Computed values

Task: estimate the HSE06 result for a sheet of WSSe (remark: doubtful).
Answer: ionization potential (IP) 5.51 eV

Q: What does HSE06@PBE give for the (10-10) surface plane of w-BN (P63mc) (6.6 Å film)?
A: The computed Eg is 5.48 eV.
In experiments on bulk BN (phase not stated), the band gap is 6.0 eV.

Q: What does PBE give for a two-dimensional (2D) nanosheet of AsSbSTe2 (under +1.6% of biaxial strain in its plane)?
A: The computed largest spacing between adjacent energy levels near the Fermi level is 0.993 eV and the computed highest occupied to lowest unoccupied eigenvalue gap is 0.993 eV.

Task: estimate the HSE03 result for the (11-20) surface plane of Al3PAs2 (P3m1) (7.9 Å film).
Answer: E_vac − E_CBM 4.19 eV

Task: estimate the LDA result for the (11-20) surface plane of Co2Pd (P-3m1) (5.3 Å film).
Answer: WF 4.55 eV

Q: What does PBE give for InSe (Pnnm)?
A: The ΔHf is -0.48 eV atom⁻¹.
In the lab, InSe (phase not stated) shows a formation enthalpy of -28 kcal/mol (298 K).

Q: What does r2SCAN give for a Zn substitutional on Al (Zn_Al) (site 3 of 4) in InAl4P3As2 (Imm2) (1 in 12)?
A: The substitutional energy is 1.62 eV.

Task: estimate the MACE-MPA-0+D3(BJ) (machine-learned potential) result for a neutral O interstitial (O_i) in KBa3Ru2O9 (P63/mmc) (30-atom cell, from the pure elements).
Answer: E_form -0.21 eV